Simulation summary

Within r²SCAN+rVV10, Pb(001) bonded to polar orthorhombic hafnia-type HfO2(100) (remark: this method failed a lab check: a work of adhesion's change between two substrates) is found to have an ideal work of separation of 0.380 J/m², a W_ad (capped at 2γ_metal) of 0.377 J/m² and a contact angle (CA) of 101 deg. Within r²SCAN+rVV10, a TiN(100)/BaTe3(100) stack is found to have a shortest distance across the interface of 2.76 Å and a dipole potential step across the interface of -2.31 eV.